monoclinic Co7Ge3 (C2/m) by MACE-MPA-0 (machine-learned potential) -> bulk elastic modulus 199 GPa
BaMnF4 (Cmc21), Fe substituting for Mn, 1 in 4 by PBEsol+DMFT (remark: not the ground state) -> largest local d moment surviving at long times in the paramagnet 4.916 μB, maximum instantaneous local moment of a d shell 4.924 μB
hexagonal YNiP (P63/mmc), neutral antisite Y on the Ni sublattice, 36 atoms per supercell, pure elements as reference by LDA (remark: doubtful: it includes the strain energy of another functional's geometry) -> E_f 2.50 eV
orthorhombic Al3BP3Sb (Amm2), Sb-site Te, site fraction 1/4 by r2SCAN -> lattice constant a 3.846 Å, b lattice parameter 7.636 Å, lattice parameter c 10.92 Å, mean distance between the dopant and its 4 nearest neighbours 2.560 Å, ΔV/V (per-atom volumes) 0.013 %
monoclinic Bi3SbSe2Te4 (Pm) by TM (remark: doubtful: it includes the strain energy of another functional's geometry) -> mixing energy relative to Sb2SeTe2 and Bi2SeTe2 in the R-3m structure 2.231 meV per atom
tetragonal CaPd4Bi2 (P42/mnm), Ca-site Sr, site fraction 1/4 by r2SCAN -> substitutional energy -0.17 eV
triclinic RbSO4F (P-1), O-site N (site 4 of 4), site fraction 1/16 by r2SCAN+rVV10 -> net spin magnetisation per cell 1 μB, largest local magnetic moment (spin contribution) 0.498 μB
cubic TaRu3B (Pm-3m) by r2SCAN+SOC -> average DOS within approximately ±0.4 eV of the Fermi level 0.286 states/eV per atom
orthorhombic Co7Cu (Imm2), (100) face, 3.7 Å slab by r2SCAN -> average DOS within approximately ±0.2 eV of the Fermi level 0.787 states/eV per atom, largest local magnetic moment (spin contribution) 2.142 μB
trigonal Ta4Nb4CN3 (P3m1), neutral native N interstitial, 48 atoms per supercell, pure elements as reference by WC (remark: doubtful: it includes the strain energy of another functional's geometry) -> E_f -2.09 eV
monoclinic IrBiSb (P21/c) by r2SCAN+SOC (remark: doubtful: it includes the strain energy of another functional's geometry) -> heat of formation -0.21 eV/atom
ScPd5S (P4/mmm), neutral Pd vacancy (11-fold site), 28-atom cell by r2SCAN -> average DOS within approximately ±0.4 eV of the Fermi level 0.405 states/eV per atom
rhombohedral MgMnC2O6 (R-3), O-site S, site fraction 1/18 by LDA -> net spin magnetisation per cell 15 μB, largest local magnetic moment (spin contribution) 4.595 μB
rhombohedral TlSnCl3 (R-3), Sn-site Ga, site fraction 1/6 by rVV10 -> mean distance between the dopant and its 3 nearest neighbours 2.512 Å, ΔV/V (per-atom volumes) 2.764 %
cubic ZnSe2 (Fm-3m) by WC -> average DOS within approximately ±0.4 eV of the Fermi level 0.597 states/eV per atom
tetragonal Ti2MnPt2PdAl2 (P-4m2), neutral vacancy on the Pt sublattice (next to 4 Al, 4 Pd and 4 Ti), 32 atoms per supercell, pure elements as reference by PET-OMAD-S (machine-learned potential) -> E_f 2.46 eV
In6NPSb4 (Pmm2), Sn substituting for Sb (site 1 of 2), 1 in 8 by PET-MAD-S 1.6 (machine-learned potential) -> substitutional energy 0.84 eV
monoclinic LaAsP (P21/c), (001) face, 10.1 Å slab by HSE06 -> theoretical VBM–CBM gap 0.51 eV
monoclinic Ca3Au9Sn2 (C2/m) by r2SCAN -> average DOS within approximately ±0.4 eV of the Fermi level 0.352 states/eV per atom
trigonal Ni2InGa2 (P-3m1) by r2SCAN -> lattice constant a 4.245 Å, lattice parameter c 4.838 Å, density 8.173 g cm⁻³, mean nearest-neighbor separation 2.415 Å, minimum atomic pair distance r_min 2.380 Å
cubic NaAu3TiTe4 (P-43m), Te-site As, site fraction 1/16 by r2SCAN -> substitutional energy 0.70 eV
Pb6S2Se3Te (P3m1), Br substituting for Se (site 1 of 3), 1 in 12 by r2SCAN -> lattice constant a 4.373 Å, lattice parameter c 21.39 Å, mean distance between the dopant and its 6 nearest neighbours 3.230 Å, ΔV/V (per-atom volumes) 0.629 %
tetragonal CaZrV2O8 (I-4m2), vanadium-site W (site 1 of 2), site fraction 1/6 by vdW-DF3-opt2 (remark: doubtful: it includes the strain energy of another functional's geometry) -> substitutional energy 2.24 eV
monoclinic Au3Ag2In (P2/m), (001) face, 19.2 Å slab by PBEsol -> surface energy σ 0.90 J/m²